Computed values

S-site P in ZnSr2S3 (space group Pnma, No. 62) was studied in the study of a defect (r²SCAN, against HSE06's band edges), where its energy of formation of the defect with the Fermi energy at the gap centre, in the growth limit that favours it equals 0.95 eV. The (001) surface of BiCuS (space group Pnma) was studied in DFT (r2SCAN), where its vacuum work function equals 4.23 eV. BiO4N (space group Aem2, No. 39) was studied in hybrid DFT (HSE06), where its theoretical energy gap equals 4.34 eV. Within r²SCAN+rVV10, La5GeS4 (space group I4/m, No. 87) is found to have an atomic volume of 26.4 Å^3/atom. Within DFT (r2SCAN), a neutral N vacancy in ScHf2N3 (space group P63/mmc) (N-rich) is found to have a defect formation energy of 4.43 eV. Within r²SCAN+rVV10, W2Ag2O7 (space group P-1, No. 2) is found to have a shear modulus μ of 28 GPa and a modulus of elasticity of 74 GPa. Within DFT (r2SCAN), Ca3ZrTi2B6O18 (space group P-3, No. 147) is found to have a formation energy from the elements of -3.08 eV/atom. MoMnTeO6 (space group P21212, No. 18) was studied in r²SCAN+U+rVV10, where its atomic volume equals 13.3 Å^3/atom. Within DFT (r2SCAN), Magnéli phase Ti9O17 is found to have a shear modulus μ of 100 GPa and a modulus of elasticity of 258 GPa. BeCdSi2P4 (space group I-4) was studied in DD-RSH-CAM with spin-orbit coupling, where its theoretical DD-RSH-CAM minimum direct gap minus fundamental gap equals 0.02 eV. ScZrSb (space group P4/nmm) (no spin) was studied in DFT (r2SCAN), where its formation energy from the elements equals -0.84 eV/atom. Within hybrid DFT (HSE06), SrHgAs2O7 (space group P-1) is found to have a theoretical smallest direct gap of 3.26 eV. double perovskite WCdSr2O6 (space group P21/c, No. 14) was studied in r²SCAN+rVV10, where its shear modulus μ equals 56 GPa and its modulus of elasticity equals 150 GPa. Ta7Ba8O24 (space group P3m1, No. 156) was studied in DFT (r2SCAN), where its net magnetization equals 0.00 μ_B/atom. Zn15Au2Y2 (space group R-3m, No. 166) was studied in DFT (r2SCAN), where its formation energy from the elements equals -0.33 eV/atom. C15b SnCu4Mg was studied in DFT (r2SCAN), where its weighted surface energy of the Wulff shape equals 1.397 J/m², its particle flatness (Wulff model) equals 1, its elongation of the equilibrium crystal habit equals 1, its Wulff shape sphericity Ψ equals 0.99 and its 5 nm particle formation energy equals 0.033 eV/atom. tetragonal In2S3 was studied in DFT (r2SCAN), where its shear modulus μ equals 22 GPa and its modulus of elasticity equals 59 GPa. Within DFT (r2SCAN), NiBe7Ag16Ge8S32 (space group C2, No. 5) is found to have a formation energy from the elements of -0.51 eV/atom. Np2Ba3O7 (space group I4/mmm, No. 139) was studied in DFT (r2SCAN), where its formation energy from the elements equals -3.30 eV/atom. Within DFT (r2SCAN), AlGaFe (space group Pmmm, No. 47) is found to have an elongation of the equilibrium crystal habit of 1.01, a particle flatness (Wulff model) of 1.01, a weighted surface energy of the Wulff shape of 1.59 J/m², a 5 nm particle formation energy of 0.023 eV/atom and a Wulff shape sphericity Ψ of 0.94. Within the study of doping limits (r²SCAN, against HSE06's band edges), In2GaP3 (space group I-4m2) is found to have an n-type doping limit below the CBM of -0.54 eV and a lowest Fermi level attainable by p-type doping, referenced to the VBM of -0.55 eV. The (111) face of Pt5Mn3 (space group Cmmm, No. 65) was studied in DFT (r2SCAN), where its vacuum work function equals 4.60 eV. The (001) face of ordered Fe3Sn0.5Ge0.5 (space group P4/mmm, No. 123) (slab: large) was studied in RPBE (remark: relaxed again to a c axis 13% shorter than its try's), where its O adsorption energy (RPBE) equals -0.507 eV. Within DFT (r2SCAN), Sc5Pd4Si6 (space group Immm) is found to have a formation energy from the elements of -0.99 eV/atom.